DFT results

When interstitial F in amorphous InGaZnO4 (charge -1, as a fluoride ion, with F bonded to In at 2.08 Å, In at 2.15 Å) is calculated with r2SCAN meta-GGA (remark: a learned potential made the glass), the highest defect-mode frequency in the harmonic, fixed-host approximation is 479 1/cm and the net atomic charge of that F from Bader analysis is -0.79 e.
We ran r2SCAN meta-GGA on interstitial O in a non-crystalline In-Ga-Zn mixed oxide (In:Ga:Zn = 1:4:1 by moles of metal) (charge -2, as an oxide ion, with O bonded to Ga at 1.83 Å, Ga at 1.94 Å, Ga at 2.04 Å) (remark: a learned potential made the glass) and found that its highest defect-mode frequency in the harmonic, fixed-host approximation is 624 1/cm and its net atomic charge of that O from Bader analysis is -1.34 e.
When substitutional F at the O site in a-InGaZnO with In:Ga:Zn = 1:3:2 (charge +1, as a fluoride ion, with F bonded to Ga at 2.06 Å, Zn at 2.12 Å, Zn at 2.17 Å, Zn at 2.43 Å) is calculated with r2SCAN meta-GGA (remark: a learned potential made the glass), the highest defect-mode frequency in the harmonic, fixed-host approximation is 350 1/cm and the net atomic charge of that F from Bader analysis is -0.81 e.
When substitutional F on the O site in amorphous In-Ga-O (In:Ga = 1:5) (charge +1, as a fluoride ion, with F bonded to Ga at 1.90 Å, Ga at 1.98 Å, In at 2.57 Å) is calculated with r2SCAN meta-GGA (remark: a learned potential made the glass), the highest defect-mode frequency in the harmonic, fixed-host approximation is 472 1/cm and the net atomic charge of that F from Bader analysis is -0.79 e.
We ran r2SCAN meta-GGA on interstitial F in amorphous In-Ga-Zn oxide (In:Ga:Zn = 2:1:2) (charge -1, as a fluoride ion, with F bonded to Zn at 2.06 Å, Zn at 2.09 Å, In at 2.37 Å) (remark: a learned potential made the glass) and found that its highest defect-mode frequency in the harmonic, fixed-host approximation is 357 1/cm and its net atomic charge of that F from Bader analysis is -0.80 e.
When substitutional F at the O site in a-InGaZnO with In:Ga:Zn = 2:3:1 (charge -1, as a fluoride ion, with two electrons trapped near it, with F bonded to Ga at 1.89 Å, In at 2.21 Å) is calculated with r2SCAN meta-GGA (remark: a learned potential made the glass; in a larger cell the conduction band may take its electrons), the highest defect-mode frequency in the harmonic, fixed-host approximation is 445 1/cm and the net atomic charge of that F from Bader analysis is -0.80 e.
When interstitial chlorine in amorphous indium gallium oxide (In:Ga = 1:2) (charge -1, as a chloride ion, with Cl bonded to Ga at 2.45 Å, In at 2.50 Å, In at 2.67 Å) is calculated with r2SCAN meta-GGA (remark: a learned potential made the glass), the highest defect-mode frequency in the harmonic, fixed-host approximation is 289 1/cm and the net atomic charge of that Cl from Bader analysis is -0.63 e.
We ran r2SCAN meta-GGA on interstitial F in a non-crystalline In-Ga-Zn mixed oxide (In:Ga:Zn = 3:1:1 by moles of metal) (net charge -1, threefold-coordinated fluoride, F–In distances 2.24, 2.43, 2.49 Å) (remark: a learned potential made the glass) and found that its highest defect-mode frequency in the harmonic, fixed-host approximation is 270 1/cm and its net atomic charge of that F from Bader analysis is -0.82 e.
We ran r2SCAN meta-GGA on a water impurity in amorphous In2O3 (one extra H2O, in molecular form or as two OH groups) (charge 0, as two hydroxyls, with O bonded to In at 2.14 Å, In at 2.20 Å, and O bonded to In at 2.15 Å, In at 2.22 Å, In at 2.23 Å) (remark: a learned potential made the glass) and found that its highest defect-mode frequency in the harmonic, fixed-host approximation is 3206 1/cm and its avg. Bader charge per atom of that O is -1.29 e.
We ran r2SCAN meta-GGA on substitutional Cl at the O site in a-InGaZnO with In:Ga:Zn = 1:2:1 (charge +1, as a chloride ion, with Cl bonded to Ga at 2.27 Å, In at 2.49 Å, Zn at 2.65 Å) (remark: a learned potential made the glass) and found that its highest defect-mode frequency in the harmonic, fixed-host approximation is 294 1/cm and its net atomic charge of that Cl from Bader analysis is -0.60 e.
When substitutional N on the O site in amorphous Ga-Zn-O (Ga:Zn = 5:1) (charge -1, as a nitride ion, with N bonded to Ga at 1.87 Å, Ga at 1.89 Å, Zn at 1.93 Å, Zn at 2.00 Å) is calculated with r2SCAN meta-GGA (remark: a learned potential made the glass), the highest defect-mode frequency in the harmonic, fixed-host approximation is 753 1/cm and the net atomic charge of that N from Bader analysis is -1.59 e.
When F on O's site in amorphous In-Ga-Zn oxide (In:Ga:Zn = 1:1:4) (charge -1, as a fluoride ion, with two electrons trapped near it, with F bonded to Ga at 1.89 Å, Zn at 2.23 Å, Zn at 2.39 Å) is calculated with r2SCAN meta-GGA (remark: a learned potential made the glass; the ion has left its site, so it's more like an interstitial near a neutral vacancy), the highest defect-mode frequency in the harmonic, fixed-host approximation is 417 1/cm and the net atomic charge of that F from Bader analysis is -0.81 e.
We ran r2SCAN meta-GGA on F on O's site in amorphous In-Ga-Zn oxide (In:Ga:Zn = 3:2:1) (charge -1, as a fluoride ion, with two electrons trapped near it, with F bonded to Ga at 2.03 Å, In at 2.27 Å, In at 2.45 Å) (remark: a learned potential made the glass) and found that its highest defect-mode frequency in the harmonic, fixed-host approximation is 318 1/cm and its net atomic charge of that F from Bader analysis is -0.81 e.
When substitutional F at the O site in a-InGaZnO with In:Ga:Zn = 5:1:6 (charge +1, as a fluoride ion, with F bonded to Zn at 2.00 Å, In at 2.19 Å, Zn at 2.19 Å, Zn at 2.46 Å) is calculated with r2SCAN meta-GGA (remark: a learned potential made the glass), the highest defect-mode frequency in the harmonic, fixed-host approximation is 416 1/cm and the net atomic charge of that F from Bader analysis is -0.80 e.
We ran r2SCAN meta-GGA on interstitial Cl in a non-crystalline In-Ga-Zn mixed oxide (In:Ga:Zn = 2:2:1 by moles of metal) (charge -1, as a chloride ion, with Cl bonded to Ga at 2.30 Å, In at 2.64 Å, In at 2.80 Å) (remark: a learned potential made the glass) and found that its highest defect-mode frequency in the harmonic, fixed-host approximation is 309 1/cm and its net atomic charge of that Cl from Bader analysis is -0.67 e.
When substitutional N at the O site in a-InGaZnO with In:Ga:Zn = 4:1:1 (charge -1, as a nitride ion, with N bonded to In at 2.13 Å, In at 2.15 Å, In at 2.18 Å, In at 2.25 Å) is calculated with r2SCAN meta-GGA (remark: a learned potential made the glass), the highest defect-mode frequency in the harmonic, fixed-host approximation is 594 1/cm and the net atomic charge of that N from Bader analysis is -1.53 e.